First-principles data

crystal	case	method	remark	C-13 Fermi-contact coupling constant of the atom with the highest spin density, charge state 0 [MHz]
threefold-coordinated C atom on a top-layer Si site (three C neighbors, one dangling bond) near the polar 4H-SiC/SiO<sub>2</sub> interface in model 4	1.1 Å into the 4H-SiC from its (0001) silicon-face interface with SiO<sub>2</sub> (interface 1)	DFT-HSE06	one site in one model; this method missed its lab check	177.4